DFT results

Formula  Space group  Case  Functional  Remark  Result  expt.
Al1 Si1 Ti1  Cmcm  -  r2SCAN  -  elongation of the equilibrium shape 1.13; flatness of the equilibrium shape 1.05; share of the equilibrium shape on its main form of face 30.5 %; mean surface energy of the equilibrium shape 1.68 J/m²; formation energy of a 5 nm particle -0.307 eV per atom; sphericity of the equilibrium shape 0.95  -
O8 Pb2 Ti3  C2/m  wavelength: 365, thickness: 1000, diameter: 30, bias: 2, gap: HSE06, bands: semilocal  a photodiode's simulation (drift-diffusion, with HSE06's gap and AMSET on r2SCAN's bands)  -  photodiode bandwidth 3.48 GHz; quantum efficiency at 365 nm 28 %; bandwidth-efficiency product 0.96 GHz; saturation current density 2677.1 A/cm²  -
Th3Ga2  P4/mbm  (201) surface  r2SCAN  -  adsorption energy of H by r2SCAN -0.97 eV; adsorption energy of N by r2SCAN -3.09 eV; adsorption energy of H less that of N by r2SCAN 2.12 eV  -
Bi1 Ge2 Sr2  P4/mbm  -  r2SCAN  -  volume 29 Å³ per atom  -
calcium ferrite (CaFe2O4)  -  -  r2SCAN+U+rVV10  -  density 4.84 g/cm³; energy above competing phases -18 meV/atom  density = 4.68 g/cm³
Se1 Ti3  Cmcm  -  r2SCAN  -  density 5.67 g/cm³; energy above competing phases 3 meV/atom; cohesive energy 4.85 eV/atom; states at Fermi level 0.66 per eV per atom  -
H1 Rh6 Th2  Fm-3m  -  r2SCAN  -  density 12.84 g/cm³; energy above competing phases -2 meV/atom; cohesive energy 5.91 eV/atom; states at Fermi level 0.77 per eV per atom  -
Ce1 Ge4 Mn2 O12  P4/nbm  -  r2SCAN  the magnetic order is undecided  largest atomic moment 4.05 μB; magnetisation 0.49 T; size of the spin polarisation at Fermi level 100 %; lead of parallel spins over the best other order -1 meV per magnetic atom  -